First-principles data

When CdAgLa (space group P-62m) is calculated with linear response in PBEsol, the electron-phonon coupling λ is 0.66. We ran linear response in r2SCAN on AgMg9Si5 (space group I-4) and found that its electron-phonon coupling λ is 0.20. We ran linear response in PBEsol on MgCu2-type Al2Ca and found that its electron-phonon coupling λ is 0.33. We ran linear response in PBEsol on In2Pt3Sr (space group P6mm) and found that its electron-phonon coupling λ is 0.23.